Simulation summary

Sr₂Cu₂ZrS₅ in C2/m, temperature: 900, bands: hse06, doping: 19 by Boltzmann transport at a constant relaxation time (r²SCAN's bands fitted to HSE06's, with spin-orbit coupling) -> Seebeck coefficient at 900 K and an electron concentration of 10¹⁹ cm⁻³ in the constant relaxation time approximation -427 μV/K, electron conductivity effective mass at 900 K and a carrier concentration of 10¹⁹ cm⁻³ 0.76 m0, electron Fermi-surface complexity factor (carrier density 10¹⁹ cm⁻³, T = 900 K) 1.4, doping-optimized n-type power factor at 900 K for a 10 fs scattering time 24.3 μW/(cm K²), (S²σ)_max for electron doping along the highest-PF axis (CRTA, τ = 10 fs, T = 900 K) 72.1 μW/(cm K²), peak σS² along the most favorable axis relative to σS² along the least favorable axis at equal n-type doping (900 K) 107.3